interstitial Na in amorphous SiO<sub>2</sub>, q = +1 e, averaged over the simulation cells; HSE06 on r²SCAN geometries (remark: the same calculation in r2SCAN missed its lab check; a learned potential made the glass); E<sub>m</sub> for migration 10 Å away from the lowest-energy site 0.43 eV
an extra Ru atom in hydrogenated amorphous silicon, with 10% H, charge +1, mean over cells; DD-PBE0 on r²SCAN geometries (remark: not checked against measurements; a learned potential made the glass; a saddle is unconfirmed; a lower path may be missing; an electronic state is unsure; charge or spin leaves the guest in some cells); E<sub>m</sub> for migration 10 Å away from the lowest-energy site 2.16 eV
interstitial Rb in amorphous InGaZnO<sub>4</sub>, q = +1 e, averaged over the simulation cells; DFT (r2SCAN) (remark: not checked against measurements; a learned potential made the glass; a lower path may be missing); E<sub>m</sub> for migration 10 Å away from the lowest-energy site 3.72 eV
interstitial Rh in a-SiCN:H with 39 at.% H, q = +1 e, averaged over the simulation cells; PBEsol on r²SCAN geometries (remark: not checked against measurements; the glass is a bond-switching model; a lower path may be missing); E<sub>m</sub> for migration 10 Å away from the lowest-energy site 2.68 eV
an extra Al atom in amorphous SiO2 with one OH group to six Si, charge +1, mean over cells; DFT (r2SCAN) (remark: not checked against measurements; the glass is a bond-switching model; a lower path may be missing); E<sub>m</sub> for migration 10 Å away from the lowest-energy site 4.05 eV
interstitial Ru in amorphous Hf<sub>2</sub>Si<sub>2</sub>O<sub>5</sub>N<sub>2</sub>, q = +1 e, averaged over the simulation cells; DFT (r2SCAN) (remark: not checked against measurements; a learned potential made the glass; an electronic state is unsure; a lower path may be missing); E<sub>m</sub> for migration 10 Å away from the lowest-energy site 2.60 eV
added lanthanum atom in amorphous SiO<sub>2</sub> with OH/Si = 1/6, q = +1 e, averaged over the simulation cells; HSE06 on r²SCAN geometries (remark: not checked against measurements; the glass is a bond-switching model; a saddle is unconfirmed; a lower path may be missing); E<sub>m</sub> for migration 10 Å away from the lowest-energy site 5.23 eV
interstitial Mo in amorphous Si<sub>4</sub>O<sub>5</sub>N<sub>2</sub>, q = +1 e, averaged over the simulation cells; DD-PBE0 on r²SCAN geometries (remark: not checked against measurements; a learned potential made the glass; a saddle is unconfirmed; an electronic state is unsure); E<sub>m</sub> for migration 10 Å away from the lowest-energy site 2.33 eV